Relaxed structures from a DFT study of these cases:
- C on Si's site with added H near the interface of nitrided SiO2 on 4H-SiC(11-20)
- C on Si's site near the interface of nitrided SiO2 on 4H-SiC(11-20)

They can include metastable forms and reference structures, such as a clean host or a free molecule. Learned potentials proposed many of the starting structures, and made any amorphous part.

A periodic cell (C69H5N12O60Si106, charge +1), relaxed in r2SCAN:
252
Lattice="10.6618 0 0 0 10.0772 0 0.2082 1.0451 27.3764" pbc="T T T"
Si 2.642 0.166 0.597
C 2.732 2.127 0.564
Si 0.957 2.877 0.633
Si 8.027 0.395 0.727
Si 9.958 5.383 0.686
Si 6.209 7.812 0.717
C 6.314 9.684 0.709
Si 6.277 2.849 0.779
Si 4.598 5.282 0.778
Si 0.944 7.839 0.782
N 7.862 2.146 0.917
N 0.883 4.64 0.86
N 6.222 4.602 0.901
N 4.636 7.033 0.924
N 10.02 7.131 0.932
N 1.013 9.6 0.86
C 0.05 2.123 2.136
C 8.944 4.664 2.134
C 3.627 9.655 2.134
Si 0.083 0.235 2.172
Si 5.383 0.26 2.199
C 5.356 2.142 2.247
Si 3.591 2.739 2.199
Si 8.921 2.774 2.177
C 3.592 4.637 2.224
Si 1.828 5.268 2.204
Si 7.175 5.28 2.197
C 1.883 7.149 2.235
C 7.214 7.167 2.17
Si 3.654 7.75 2.215
Si 8.989 7.795 2.206
C 8.971 9.695 2.167
Si 2.728 0.213 3.71
Si 8.076 0.245 3.733
C 2.703 2.113 3.73
Si 0.927 2.746 3.719
Si 9.833 5.274 3.733
Si 6.304 7.796 3.74
C 0.948 9.68 3.746
C 6.294 9.686 3.735
C 8.072 2.148 3.757
Si 6.279 2.762 3.759
C 0.945 4.638 3.754
C 6.292 4.656 3.76
Si 4.502 5.27 3.761
C 4.522 7.171 3.783
C 9.843 7.174 3.796
Si 0.969 7.788 3.766
Si 0.067 0.233 5.279
Si 5.399 0.233 5.268
C 0.057 2.126 5.274
C 5.387 2.126 5.289
Si 3.605 2.748 5.272
Si 8.948 2.749 5.293
C 3.615 4.639 5.297
C 8.95 4.651 5.288
Si 1.833 5.264 5.287
Si 7.176 5.276 5.278
C 1.839 7.162 5.316
C 7.184 7.173 5.295
Si 3.632 7.792 5.306
Si 8.955 7.802 5.328
C 3.621 9.68 5.274
C 8.953 9.68 5.275
C 2.717 2.135 6.82
C 8.06 2.092 6.836
Si 0.935 2.745 6.813
Si 6.282 2.736 6.815
C 0.942 4.645 6.827
C 6.291 4.634 6.813
Si 4.512 5.266 6.827
Si 9.833 5.293 6.835
Si 0.94 7.801 6.842
Si 6.316 7.814 6.82
C 0.956 9.68 6.823
C 6.281 9.682 6.824
Si 2.723 10.319 6.808
Si 8.073 10.263 6.821
C 4.546 7.165 6.864
C 9.78 7.233 6.97
C 7.503 7.172 8.236
C 5.377 2.139 8.349
C 8.968 4.587 8.341
Si 7.239 5.221 8.298
C 9.018 7.786 8.296
C 8.955 9.472 8.341
Si 5.373 10.331 8.335
C 10.708 2.088 8.353
Si 8.951 2.716 8.354
Si 3.599 2.76 8.36
C 3.612 4.65 8.36
Si 1.833 5.278 8.352
C 1.85 7.173 8.352
Si 3.608 7.81 8.354
C 3.607 9.693 8.36
Si 10.714 10.262 8.361
H 7.363 7.115 9.333
C 9.742 7.231 9.696
Si 9.808 5.292 9.85
Si 0.92 7.803 9.847
C 2.705 2.143 9.908
C 8.049 2.097 9.882
Si 0.918 2.748 9.892
Si 6.276 2.763 9.87
C 0.925 4.65 9.881
C 6.297 4.682 9.86
Si 4.505 5.272 9.885
C 4.488 7.181 9.901
C 0.944 9.682 9.919
C 6.259 9.727 9.887
Si 2.712 10.325 9.904
Si 8.077 10.264 9.872
Si 6.123 7.938 10.107
C 10.698 2.133 11.433
C 5.379 2.178 11.412
Si 8.915 2.744 11.441
C 3.616 4.671 11.422
C 8.915 4.656 11.412
Si 1.819 5.267 11.413
Si 7.141 5.288 11.429
C 1.806 7.176 11.385
C 7.15 7.202 11.434
Si 8.95 7.821 11.355
C 8.931 9.696 11.432
Si 5.376 10.367 11.438
Si 3.58 2.779 11.451
Si 3.583 7.814 11.464
C 3.599 9.709 11.456
Si 10.713 10.313 11.469
Si 9.834 5.286 12.933
C 9.866 7.174 12.887
C 8.013 2.139 13.024
C 2.659 2.156 13.033
Si 0.881 2.727 13.005
Si 6.245 2.786 12.979
C 0.921 4.631 12.96
C 6.257 4.676 13.003
Si 4.468 5.299 12.994
C 4.527 7.186 13.014
Si 0.973 7.796 12.953
Si 6.292 7.819 13.018
C 6.279 9.71 12.955
Si 8.062 10.311 13.004
Si 2.691 10.35 13.011
C 0.939 9.683 13.069
N 5.216 2.156 14.248
N 1.989 7.113 14.216
N 10.566 2.011 14.315
N 3.48 4.636 14.3
N 7.314 7.147 14.275
N 9.004 9.585 14.327
Si 1.869 5.376 14.399
Si 8.932 7.826 14.399
Si 5.337 10.473 14.387
Si 8.985 2.776 14.528
Si 3.633 2.885 14.473
C 8.992 4.68 14.525
Si 7.235 5.383 14.462
Si 3.559 7.833 14.488
C 3.636 9.7 14.486
Si 10.592 10.335 14.567
H 3.126 10.056 15.392
O 6.349 10.123 15.581
O 0.913 5.151 15.715
O 9.669 7.122 15.686
H 8.395 2.283 15.79
O 6.446 4.925 15.791
Si 9.977 5.51 15.903
O 4.155 7.314 15.899
O 3.137 2.526 15.993
O 0.436 9.896 16.073
O 4.146 4.68 17.113
Si 5.729 5.045 17.223
Si 6.384 10.012 17.169
Si 3.324 3.323 17.42
O 9.521 5.089 17.392
Si 4.621 7.589 17.426
O 5.114 9.117 17.6
O 7.759 9.325 17.591
O 5.834 6.566 17.743
Si 0.528 9.967 17.717
O 6.395 1.41 17.772
O 0.39 1.442 18.11
O 1.886 3.58 18.076
O 6.402 3.995 18.237
O 1.952 9.425 18.26
O 4.212 2.508 18.511
O 3.411 7.321 18.456
O 10.069 9.14 18.559
Si 5.822 2.564 18.719
Si 0.926 2.663 19.007
Si 9.854 5.029 18.98
Si 8.518 9.279 19.015
O 0.423 6.038 19.31
Si 2.738 8.497 19.342
O 10.29 3.534 19.409
O 7.88 8.024 19.802
O 8.599 5.494 19.898
O 8.262 10.593 19.936
O 3.949 9.287 20.057
O 6.306 2.332 20.224
O 1.784 2.163 20.276
O 1.776 7.901 20.498
Si 0.652 6.777 20.741
Si 8.422 6.862 20.774
Si 7.205 1.204 20.965
O 9.893 7.393 21.231
O 6.143 10.143 21.448
Si 4.559 9.772 21.47
Si 2.342 1.829 21.742
O 3.739 1.037 21.808
O 1.033 5.698 21.894
O 7.46 6.621 22.039
O 8.052 1.955 22.125
O 1.18 0.958 22.472
O 4.303 8.591 22.544
O 2.648 3.157 22.622
O 9.684 4.105 22.644
O 7.004 4.213 22.948
Si 8.327 3.27 23.042
Si 0.183 5.144 23.163
Si 6.839 5.79 23.299
O 5.304 6.305 23.562
Si 4.942 7.882 23.844
O 10.182 6.355 23.976
O 6.395 8.532 24.066
Si 1.026 10.833 24.069
Si 2.32 3.383 24.19
O 1.208 4.535 24.246
O 10.138 10.713 24.439
O 1.907 9.575 24.533
O 8.588 2.783 24.574
O 7.691 5.981 24.677
O 1.657 2.048 24.82
O 7.564 10.52 25.037
O 3.607 3.738 25.087
Si 9.101 6.655 25.116
O 4.013 8.215 25.143
O 8.894 8.256 25.054
Si 8.902 1.329 25.196
Si 7.438 8.929 25.204
Si 2.853 9.163 25.772
Si 4.053 3.989 26.613
O 9.543 6.128 26.588
O 6.92 8.388 26.634
O 3.4 10.481 26.621
O 9.186 1.315 26.786
O 5.605 3.469 26.832
H 0.417 3.613 26.779
O 4.121 5.616 26.849
O 1.896 8.361 26.809
H 5.984 11.072 27.192

A periodic cell (C69H5N12O60Si106, charge +1), relaxed in r2SCAN:
252
Lattice="10.6618 0 0 0 10.0772 0 0.2082 1.0451 27.3764" pbc="T T T"
Si 2.643 0.17 0.594
C 2.733 2.13 0.562
Si 0.958 2.88 0.632
Si 8.028 0.398 0.723
Si 9.96 5.386 0.683
Si 6.207 7.815 0.697
C 6.313 9.689 0.699
Si 6.277 2.852 0.777
Si 4.597 5.285 0.774
Si 0.947 7.842 0.777
N 7.863 2.149 0.915
N 0.884 4.642 0.858
N 6.221 4.604 0.898
N 4.635 7.036 0.915
N 10.023 7.134 0.924
N 1.015 9.604 0.857
C 0.051 2.127 2.135
C 8.945 4.668 2.132
C 7.216 7.17 2.142
C 3.628 9.659 2.13
Si 0.085 0.238 2.17
Si 5.384 0.265 2.192
C 5.356 2.146 2.245
Si 3.592 2.743 2.197
Si 8.922 2.777 2.175
C 3.592 4.64 2.222
Si 1.829 5.272 2.203
Si 7.175 5.283 2.191
C 1.885 7.152 2.23
Si 3.654 7.753 2.208
Si 8.991 7.798 2.196
C 8.972 9.699 2.162
Si 2.73 0.217 3.707
Si 8.078 0.249 3.729
C 2.705 2.117 3.73
Si 0.929 2.75 3.719
Si 9.835 5.278 3.732
Si 6.306 7.8 3.701
C 0.95 9.684 3.744
C 6.295 9.692 3.727
C 8.073 2.152 3.756
Si 6.28 2.765 3.757
C 0.947 4.641 3.754
C 6.292 4.658 3.758
Si 4.502 5.273 3.759
C 4.524 7.175 3.774
C 9.851 7.178 3.786
Si 0.974 7.792 3.761
C 7.198 7.17 5.223
Si 0.07 0.237 5.277
Si 5.402 0.243 5.264
C 0.058 2.129 5.275
C 5.391 2.138 5.294
Si 3.606 2.753 5.274
Si 8.95 2.753 5.293
C 3.615 4.644 5.298
C 8.951 4.655 5.288
Si 1.832 5.268 5.289
Si 7.178 5.277 5.274
C 1.842 7.167 5.314
Si 3.636 7.796 5.3
Si 8.963 7.805 5.314
C 3.624 9.685 5.271
C 8.955 9.685 5.272
Si 6.344 7.805 6.722
C 2.717 2.136 6.823
C 8.061 2.1 6.838
Si 0.934 2.75 6.816
Si 6.287 2.753 6.824
C 0.937 4.649 6.83
C 6.298 4.662 6.836
Si 4.515 5.272 6.828
Si 9.825 5.298 6.84
Si 0.944 7.804 6.843
C 0.957 9.684 6.826
C 6.287 9.678 6.812
Si 2.725 10.321 6.809
Si 8.076 10.269 6.819
C 4.564 7.17 6.853
C 9.781 7.235 6.968
C 7.497 7.223 8.189
C 9.02 7.787 8.297
C 8.956 9.477 8.343
Si 5.379 10.317 8.339
C 5.382 2.132 8.354
C 10.7 2.1 8.356
Si 8.939 2.735 8.359
Si 3.602 2.758 8.363
C 3.613 4.649 8.363
C 8.941 4.62 8.351
Si 1.833 5.278 8.355
Si 7.207 5.286 8.359
C 1.861 7.173 8.351
Si 3.626 7.809 8.353
C 3.611 9.691 8.362
Si 10.712 10.27 8.364
H 7.011 8.039 8.761
C 9.745 7.233 9.697
Si 0.924 7.802 9.846
C 2.704 2.14 9.911
C 8.046 2.096 9.888
Si 0.917 2.749 9.895
Si 6.273 2.756 9.879
C 0.923 4.65 9.884
C 6.283 4.672 9.889
Si 4.495 5.262 9.899
Si 9.806 5.298 9.856
C 4.491 7.168 9.911
C 0.946 9.683 9.92
C 6.257 9.698 9.906
Si 2.715 10.322 9.907
Si 8.075 10.262 9.882
Si 6.137 7.879 10.169
C 10.698 2.128 11.437
C 5.377 2.168 11.42
Si 8.916 2.738 11.447
C 8.917 4.649 11.42
C 3.61 4.662 11.434
Si 1.815 5.263 11.42
Si 7.144 5.273 11.447
C 1.806 7.172 11.389
Si 8.956 7.813 11.355
C 8.933 9.69 11.437
Si 5.374 10.356 11.446
Si 3.578 2.771 11.459
C 7.171 7.176 11.456
Si 3.581 7.807 11.47
C 3.597 9.702 11.461
Si 10.714 10.308 11.473
Si 9.834 5.28 12.94
C 9.868 7.168 12.893
C 2.658 2.149 13.04
C 8.013 2.131 13.03
Si 0.881 2.721 13.011
Si 6.245 2.777 12.987
C 0.921 4.625 12.966
C 6.257 4.666 13.018
Si 4.468 5.29 13.003
C 4.53 7.178 13.02
Si 0.974 7.79 12.959
Si 6.297 7.808 13.033
C 6.281 9.7 12.964
Si 2.69 10.343 13.017
Si 8.064 10.303 13.01
C 0.939 9.677 13.073
N 1.992 7.106 14.22
N 10.566 2.004 14.32
N 5.215 2.147 14.256
N 3.48 4.628 14.308
N 7.316 7.139 14.291
N 9.005 9.578 14.333
Si 1.87 5.369 14.405
Si 8.935 7.819 14.406
Si 5.337 10.464 14.394
Si 8.986 2.769 14.535
Si 3.632 2.877 14.48
C 8.993 4.673 14.533
Si 7.236 5.374 14.475
Si 3.561 7.826 14.494
C 3.636 9.692 14.491
Si 10.592 10.329 14.571
H 3.126 10.049 15.397
O 6.349 10.117 15.587
O 0.915 5.144 15.721
O 9.674 7.115 15.692
H 8.395 2.275 15.796
O 6.45 4.917 15.805
Si 9.979 5.503 15.91
O 4.158 7.308 15.905
O 3.136 2.518 16
O 0.436 9.891 16.078
O 4.146 4.675 17.12
Si 5.728 5.04 17.234
Si 6.386 10.008 17.176
Si 3.324 3.317 17.426
O 9.522 5.081 17.398
Si 4.622 7.585 17.433
O 5.117 9.112 17.607
O 7.763 9.325 17.595
Si 0.527 9.965 17.721
O 6.395 1.407 17.777
O 5.833 6.561 17.753
O 0.386 1.44 18.113
O 1.885 3.576 18.079
O 6.4 3.991 18.25
O 1.953 9.426 18.261
O 4.21 2.502 18.517
O 3.411 7.32 18.461
O 10.071 9.136 18.564
Si 5.82 2.559 18.727
Si 0.926 2.658 19.011
Si 9.857 5.025 18.985
Si 8.52 9.275 19.019
O 0.424 6.037 19.313
Si 2.738 8.498 19.344
O 10.294 3.532 19.419
O 7.879 8.019 19.803
O 8.6 5.49 19.901
O 8.263 10.588 19.942
O 3.947 9.293 20.057
O 6.303 2.325 20.231
O 1.789 2.155 20.275
O 1.775 7.904 20.5
Si 0.652 6.778 20.743
Si 8.422 6.858 20.776
Si 7.205 1.198 20.97
O 9.893 7.392 21.233
Si 4.558 9.77 21.471
O 6.144 10.137 21.453
Si 2.345 1.826 21.743
O 3.742 1.036 21.816
O 1.035 5.699 21.895
O 7.459 6.618 22.04
O 8.054 1.953 22.128
O 1.18 0.957 22.471
O 4.298 8.583 22.539
O 2.647 3.158 22.62
O 9.684 4.106 22.64
O 7.004 4.211 22.949
Si 8.329 3.27 23.041
Si 0.183 5.144 23.162
Si 6.838 5.788 23.3
O 5.303 6.302 23.563
Si 4.944 7.881 23.839
O 10.181 6.354 23.975
O 6.398 8.534 24.045
Si 1.029 10.833 24.068
Si 2.32 3.383 24.189
O 1.207 4.535 24.246
O 10.141 10.71 24.438
O 1.913 9.576 24.529
O 8.595 2.785 24.573
O 7.69 5.981 24.677
O 1.658 2.048 24.819
O 8.893 8.257 25.048
O 7.566 10.523 25.024
O 3.607 3.74 25.085
Si 9.1 6.656 25.114
O 4.021 8.22 25.141
Si 8.904 1.329 25.192
Si 7.437 8.932 25.186
Si 2.859 9.166 25.769
Si 4.053 3.991 26.611
O 9.542 6.13 26.586
O 6.904 8.393 26.611
O 3.403 10.486 26.618
O 9.185 1.315 26.782
O 5.605 3.471 26.83
H 0.417 3.615 26.779
O 4.121 5.618 26.846
O 1.901 8.363 26.806
H 5.986 11.082 27.183

A periodic cell (C69H5N12O60Si106, charge +1), relaxed in r2SCAN:
252
Lattice="10.6618 0 0 0 10.0772 0 0.2082 1.0451 27.3764" pbc="T T T"
Si 2.633 0.174 0.593
C 2.723 2.135 0.561
Si 0.948 2.887 0.631
Si 8.02 0.405 0.726
Si 9.945 5.393 0.692
Si 6.199 7.819 0.713
C 6.306 9.692 0.706
Si 6.268 2.857 0.782
Si 4.587 5.29 0.775
Si 0.932 7.848 0.78
N 7.853 2.155 0.923
N 0.87 4.649 0.861
N 6.21 4.609 0.906
N 4.625 7.041 0.915
N 10.009 7.14 0.944
N 1.004 9.61 0.86
C 0.04 2.134 2.136
C 8.931 4.675 2.143
C 3.619 9.662 2.13
Si 0.074 0.246 2.17
Si 5.377 0.266 2.197
C 5.347 2.149 2.249
Si 3.581 2.747 2.196
Si 8.912 2.785 2.182
C 3.579 4.645 2.221
Si 1.815 5.277 2.204
Si 7.16 5.287 2.203
C 1.871 7.159 2.234
C 7.201 7.174 2.168
Si 3.645 7.757 2.208
Si 8.972 7.805 2.212
C 8.963 9.706 2.169
Si 2.723 0.223 3.704
Si 8.07 0.259 3.732
C 2.691 2.12 3.726
Si 0.918 2.757 3.716
Si 9.816 5.288 3.744
Si 6.299 7.799 3.737
C 0.941 9.692 3.744
C 6.292 9.69 3.731
C 8.066 2.164 3.766
Si 6.268 2.769 3.764
C 0.927 4.649 3.754
C 6.28 4.663 3.768
Si 4.487 5.275 3.76
C 4.511 7.176 3.774
C 9.823 7.188 3.812
Si 0.946 7.802 3.758
Si 5.402 0.233 5.266
Si 0.072 0.251 5.276
C 0.052 2.141 5.279
C 5.376 2.121 5.286
Si 3.596 2.75 5.268
Si 8.942 2.762 5.308
C 3.588 4.638 5.286
C 8.941 4.678 5.312
Si 1.812 5.271 5.285
Si 7.155 5.278 5.299
C 1.811 7.171 5.296
C 7.174 7.174 5.3
Si 3.601 7.798 5.284
Si 8.937 7.831 5.345
C 3.619 9.685 5.264
C 8.956 9.697 5.274
C 2.714 2.142 6.821
C 8.055 2.088 6.848
Si 6.264 2.725 6.819
Si 0.936 2.765 6.813
C 6.253 4.607 6.814
C 0.925 4.664 6.836
Si 4.481 5.26 6.815
C 4.462 7.159 6.81
Si 1 7.831 6.839
Si 6.216 7.782 6.792
C 0.974 9.702 6.823
C 6.288 9.666 6.819
Si 2.746 10.33 6.808
Si 8.082 10.253 6.817
Si 9.815 5.312 6.874
C 9.802 7.294 7.035
C 6.926 7.075 8.343
H 7.957 7.418 8.348
Si 5.397 10.308 8.347
C 5.375 2.118 8.354
C 10.704 2.129 8.358
Si 8.926 2.746 8.366
Si 3.605 2.757 8.363
C 3.603 4.643 8.36
C 8.898 4.646 8.356
Si 7.096 5.223 8.358
Si 1.838 5.28 8.358
C 1.858 7.178 8.352
Si 3.624 7.795 8.363
C 9.446 7.977 8.355
C 9.042 9.468 8.355
C 3.619 9.686 8.358
Si 0.124 10.323 8.37
C 9.807 7.291 9.673
Si 9.81 5.305 9.838
C 2.711 2.143 9.91
C 8.052 2.087 9.887
Si 6.261 2.727 9.891
Si 0.93 2.761 9.905
C 6.254 4.609 9.906
C 0.923 4.661 9.881
Si 4.485 5.263 9.902
C 4.471 7.164 9.918
Si 1.007 7.828 9.87
Si 6.226 7.783 9.899
C 0.975 9.699 9.925
C 6.292 9.667 9.87
Si 2.749 10.328 9.913
Si 8.085 10.252 9.894
C 5.38 2.132 11.421
C 10.709 2.134 11.436
Si 8.927 2.743 11.44
C 3.607 4.652 11.434
C 8.928 4.663 11.404
Si 1.822 5.263 11.425
Si 7.145 5.278 11.423
C 1.824 7.172 11.403
C 7.18 7.177 11.383
Si 8.954 7.83 11.355
C 8.954 9.698 11.439
Si 5.41 10.315 11.415
Si 3.591 2.761 11.461
Si 3.616 7.797 11.452
C 3.62 9.693 11.454
Si 10.733 10.317 11.482
Si 9.841 5.285 12.933
C 9.881 7.172 12.879
C 6.303 9.689 12.946
C 2.669 2.144 13.039
C 8.025 2.136 13.021
Si 0.894 2.723 13.014
Si 6.251 2.77 12.975
C 0.927 4.626 12.965
C 6.265 4.66 13.002
Si 4.479 5.287 12.994
C 4.551 7.171 13.004
Si 0.987 7.792 12.962
Si 6.323 7.796 12.963
Si 2.714 10.338 13.01
Si 8.075 10.306 13.007
C 0.957 9.679 13.072
N 2.011 7.104 14.215
N 10.575 2.005 14.318
N 5.229 2.14 14.25
N 3.491 4.624 14.304
N 7.327 7.135 14.25
N 9.018 9.579 14.327
Si 1.882 5.369 14.403
Si 8.937 7.819 14.391
Si 5.357 10.453 14.375
Si 8.993 2.772 14.528
Si 3.648 2.872 14.477
C 9 4.674 14.523
Si 7.24 5.377 14.456
Si 3.588 7.819 14.478
C 3.657 9.684 14.48
Si 10.604 10.33 14.57
H 3.152 10.039 15.39
O 6.366 10.113 15.575
O 0.921 5.147 15.716
O 9.677 7.117 15.678
H 8.401 2.278 15.789
O 6.458 4.93 15.793
Si 9.984 5.506 15.9
O 4.175 7.304 15.896
O 3.149 2.517 15.997
O 0.446 9.892 16.076
O 4.155 4.676 17.114
Si 5.738 5.044 17.223
Si 6.394 10.009 17.164
Si 3.334 3.319 17.42
O 9.528 5.091 17.391
Si 4.632 7.587 17.424
O 5.125 9.114 17.597
O 7.771 9.329 17.592
Si 0.534 9.968 17.719
O 6.4 1.408 17.766
O 5.841 6.562 17.752
O 0.39 1.444 18.108
O 1.894 3.578 18.073
O 6.412 3.991 18.236
O 1.959 9.432 18.265
O 4.219 2.506 18.515
O 3.417 7.325 18.451
O 10.078 9.141 18.565
Si 5.83 2.562 18.716
Si 0.931 2.663 19.003
Si 9.86 5.032 18.978
Si 8.526 9.28 19.016
O 0.428 6.041 19.311
Si 2.746 8.499 19.34
O 10.298 3.537 19.41
O 7.883 8.025 19.802
O 8.605 5.495 19.898
O 8.269 10.592 19.942
O 3.957 9.29 20.056
O 6.312 2.33 20.221
O 1.788 2.161 20.272
O 1.784 7.903 20.498
Si 0.657 6.781 20.741
Si 8.427 6.863 20.773
Si 7.209 1.204 20.966
O 9.897 7.397 21.232
Si 4.561 9.775 21.47
O 6.146 10.147 21.455
Si 2.342 1.829 21.74
O 3.738 1.037 21.812
O 1.034 5.705 21.898
O 7.463 6.625 22.039
O 8.055 1.959 22.127
O 1.175 0.963 22.471
O 4.301 8.593 22.544
O 2.645 3.159 22.62
O 9.683 4.113 22.647
O 7.003 4.217 22.947
Si 8.326 3.276 23.041
Si 0.183 5.151 23.164
Si 6.838 5.795 23.297
O 5.303 6.309 23.562
Si 4.938 7.885 23.844
O 10.184 6.36 23.984
O 6.39 8.539 24.067
Si 1.022 10.839 24.067
Si 2.318 3.385 24.187
O 1.209 4.54 24.247
O 10.134 10.718 24.441
O 1.902 9.579 24.53
O 8.586 2.79 24.575
O 7.688 5.986 24.676
O 1.653 2.053 24.819
O 7.561 10.526 25.039
O 3.606 3.74 25.084
Si 9.097 6.661 25.117
O 4.006 8.217 25.143
O 8.891 8.262 25.054
Si 8.898 1.336 25.196
Si 7.435 8.935 25.203
Si 2.846 9.166 25.77
Si 4.046 3.995 26.61
O 9.53 6.138 26.595
O 6.916 8.393 26.634
O 3.391 10.486 26.619
O 9.181 1.326 26.788
O 5.598 3.476 26.834
H 0.406 3.622 26.778
O 4.113 5.622 26.846
O 1.883 8.369 26.808
H 5.978 11.081 27.188
